First-principles data

Formula	System	Method	Remark	Result
phosphosilicate glass (PSG) with P:Si = 1:8 (Si$_{32}$P$_{4}$O$_{74}$ model)	reaction Si-O + NH3 → Si-NH2 + H-O of one molecule with one Si-O bond, one site selected for low TS energy, d(Si–O) = 1.65 Å, ∠Si–O–P = 153°, attacked Si with 4 O neighbors, leaving O with 1 P and 1 Si	PBE0-D3(BJ) on r²SCAN+rVV10 geometries	the glass is a bond-switching model; the highest of 2 saddles	calculated gap of the cell at Γ (at the transition state) 6.64 eV
an adlayer of SiCl on Si-terminated NiSi2(111)	1.15 nm² cell	RPBE//rev-vdW-DF2	not checked against measurements; the surface itself rearranges	mean formation energy per adsorbate (6.9 per nm², against SiH4(g), HCl(g) and H2(g)) -0.59 eV; mean formation energy per adsorbate (7.8 per nm², against SiH4(g), HCl(g) and H2(g)) -0.53 eV